DFT results

Within DD-RSH-CAM, substitutional Gd on the Sr site in cubic TiSrO3 is found to have a distance between Gd and its nearest neighbor O in the +1 charge state of 2.45 Å, a displacement of Gd from the lattice site in charge state +1 of 0.14 Å, a distance between Gd and its nearest neighbor O in the 0 charge state of 2.44 Å and a displacement of Gd from the lattice site in charge state 0 of 0.18 Å.